When a (100) surface slab of LaNi<sub>2</sub>Si<sub>2</sub> (approximately 8 Å thick, indexed in the unit cell of the ordered structure) is calculated with RPBE, the E<sub>vac</sub> − E<sub>F</sub> is 3.65 eV.
When the (11-20) surface of trigonal B<sub>4</sub>N<sub>3</sub>P (space group P3m1) (4.0 Å thick layer) is calculated with r2SCAN, the VBM depth below vacuum is 5.22 eV.
We ran PBEsol on hexagonal Gd2O3 (space group P-3m1) and found that its formation energy from the elements is -3.56 eV atom⁻¹. Measurements on Gd2O3 (Ia-3) find a formation enthalpy of -3.77 eV/atom.
When a neutral Se monovacancy (site 2 of 3) in trigonal W<sub>2</sub>SSe<sub>3</sub> (space group P3m1) (24 atoms per supercell, pure elements as reference) is calculated with PBE (remark: doubtful: it includes the strain energy of another functional's geometry), the E<sub>form</sub> is 2.62 eV.
We ran PBEsol on the (1 1 0) surface of orthorhombic Fe<sub>2</sub>CoNiB<sub>2</sub> (space group Fmm2) (3.6 Å thick layer) and found that its surface energy σ is 2.80 J m⁻².
We ran PBE on a neutral F vacancy (site 2 of 3) in InBF4 (space group Pnma) (24-atom cell) and found that its net spin magnetization integrated over the cell is 1 μ_B and its highest spin magnetic moment among all atomic sites is 0.113 μ_B.
When In3Sb3SeS8 (space group Cm) is calculated with MACE-MPA-0+D3(BJ) (machine-learned potential), the formation energy from the elements is -0.51 eV atom⁻¹.
When the (10-10) surface of LuY (space group R-3m) (6.0 Å film) is calculated with PBE, the E<sub>vac</sub> − E<sub>F</sub> is 2.86 eV.
We ran LDA on the (11-20) surface of In2AsP (space group P3m1) (6.3 Å film) and found that its surface energy σ is 0.67 J m⁻².
We ran MACE-MPA-0 (machine-learned potential) on D03 Fe<sub>3</sub>Co and found that its G<sub>Hill</sub> is 107.4 GPa, its Young's modulus (Voigt–Reuss–Hill average) is 275.2 GPa, its mixing energy relative to Fe and Co in the Im-3m structure is -45.88 meV atom⁻¹, its VRH Poisson's ratio is 0.281, its longitudinal wave speed c<sub>L</sub> in a polycrystal is 6.646 km s⁻¹ and its polycrystalline shear wave velocity is 3.667 km s⁻¹.
We ran PBE on the (11-20) surface of rhombohedral CdSnP<sub>2</sub> (space group R3m) (4.2 Å thick layer) and found that its VBM depth below vacuum is 5.52 eV.
We ran PBE+D3 on a neutral F vacancy (site 2 of 3) in Mg3ZnF8 (space group Immm) (36-atom cell) and found that its net spin magnetization integrated over the cell is 1 μ_B and its highest spin magnetic moment among all atomic sites is 0.709 μ_B.